Calculated properties

At the r²SCAN+rVV10 level, ZrNiGe in P4/nmm shows an average DOS within approximately ±0.2 eV of the Fermi level of 0.486 states/eV per atom.